| crystal | symmetry | system | theory | remark | result |
|---|---|---|---|---|---|
| MgSiO3 ilmenite (10-11) surface | - | t_film = 8.0 Å | PBE+D3 | doubtful: it includes the strain energy of another functional's geometry | surface energy 2.0 J/m² |
| Al1 Fe1 | R-3m, rhombohedral | - | PBE | - | net moment 0.4 μB per atom |
| La1 Mg4 Si3 | P4/mmm, tetragonal | neutral silicon vacancy (9-fold site), supercell size: 32 atoms, reference: pure elements | PBEsol | - | defect formation energy 1.6 eV |
| ordered Mg1.5Zn0.5In | P-62m, hexagonal | neutral hydrogen interstitial, 36-atom simulation cell | r2SCAN | - | largest shift of a host atom 0.227 Å |